1. CaY2Mg (P4/mmm): DFT-r2SCAN worst-axis ρ0λ 43.5 ×10⁻¹⁶ Ω m²
2. tetragonal NiCo4 (I4/m, #87): DFT-r2SCAN d ln M/d ln V 0.53, incompressibility K 213 GPa